Task: estimate the r2SCAN+rVV10 result for Ca(OH)2 [Fdd2].
Answer: ρ 2.42 g/cc, ΔE vs. competing phases 56 meV/atom and cohesive energy of the solid 4.51 eV atom⁻¹
In experiments on Ca(OH)2 (P-3m1), the cohesive energy is 2097.9 kJ/mol, or 4.3487 eV per atom (298 K, enthalpy of atomisation at 298.15 K). In experiments on Ca(OH)2 (portlandite, P-3m1), the density is 2.3 g/cm³.

Q: What does r2SCAN meta-GGA give for tetragonal K3Mg2F7 [I4/mmm]?
A: The enthalpy of formation is -3.47 eV atom⁻¹.

Q: What does GW (G0W0@r2SCAN) give for orthorhombic K2PdAs2 [Cmcm] (start: r²SCAN)?
A: The computed band-gap energy is 1.27 eV.

Q: What does r2SCAN meta-GGA give for Dy2CuO4 [I4/mmm] (remark: 4f moments left out)?
A: The site magnetic moment (max.) is 0.48 μB, the saturation magnetization is 0.00 T and the lowest energy among non-FM spin configurations, referenced to FM is -49 meV per magnetic atom.

Q: What does r2SCAN+rVV10 give for monoclinic FeOCl·2H2O [C2/c]?
A: The cell volume per atom is 12.5 A^3/atom.

Q: What does r2SCAN meta-GGA give for tetragonal BaCrHO2 [P4/mmm]?
A: The site magnetic moment (max.) is 2.26 μB, the saturation magnetization is 0.00 T and the lowest energy among non-FM spin configurations, referenced to FM is -132 meV per magnetic atom.

Q: What does DFT (PBE) give for monoclinic Mg3(BO3)I3 [P21]?
A: The enthalpy of formation is -1.91 eV atom⁻¹.

Q: What does r2SCAN meta-GGA give for cubic EuCu3O4 [Pm-3n]?
A: The enthalpy of formation is -1.45 eV atom⁻¹.

Task: estimate the r2SCAN meta-GGA result for orthorhombic GdIrSi [Pnma].
Answer: cell volume per atom 18.2 A^3/atom

Q: What does DFT (PBE) give for Pu2RuPd [P4/mmm]?
A: The total magnetic moment per atom is 2.50 μB/atom.

Task: estimate the r2SCAN+rVV10 result for monoclinic Nb2I7 [C2].
Answer: total magnetic moment per atom 0.00 μB/atom

Task: estimate the HSE06 hybrid DFT result for rhombohedral Sr3LaP3 [R3c].
Answer: computed band-gap energy 1.60 eV